Computed values

Q: What does GGA-PBEsol give for ordered NiGa₀.₂₅Al₀.₇₅ in P4/mmm?
A: The E_form is -0.6 eV per atom.

Q: What does PET-OMat-S (machine-learned potential) give for Al₂ScSn in P4/mmm?
A: The E_form is -0.3 eV per atom.

Q: What does HSE give for Cu₃Zn in Pmm2 (remark: doubtful: it includes the strain energy of another functional's geometry)?
A: The E_form is 0.0 eV per atom.
In experiments on Cu3Zn (phase not stated), the formation enthalpy is -30.1 kJ/mol, or -0.0781 eV/atom (298 K).

Q: What does r²SCAN+D3(BJ) give for TiO₃ in Cmcm?
A: The E_form is -2.3 eV per atom.

Q: What does rVV10 give for B₂S₂Te₉ in C2?
A: The E_form is 0.2 eV per atom.

Q: What does optB88-vdW give for SnGe7 in Pmm2 (remark: doubtful: it includes the strain energy of another functional's geometry)?
A: The E_form is 0.0 eV per atom.

Q: What does r²SCAN give for K2Ca2I5Br in P1?
A: The E_form is -2.0 eV per atom.

Q: What does DFT-LDA give for ordered ZnS₀.₂Se₀.₄Te₀.₄ in R3m (remark: doubtful: it includes the strain energy of another functional's geometry)?
A: The E_form is -0.3 eV per atom.

Q: What does DFT-LDA give for AgSn₂Br₅ in C2/c (remark: doubtful: it includes the strain energy of another functional's geometry)?
A: The E_form is -0.9 eV per atom.

Q: What does PET-MAD-S 1.6 (machine-learned potential) give for ordered Cs₀.₅Rb₀.₅KS in P4mm?
A: The E_form is -1.3 eV per atom.

Task: estimate the HSE06+D3(BJ) result for InSbTe₂Se in P2₁/m.
Answer: E_form -0.2 eV per atom

Task: estimate the r²SCAN result for RuAg₄ in R3̄m.
Answer: E_form 0.2 eV per atom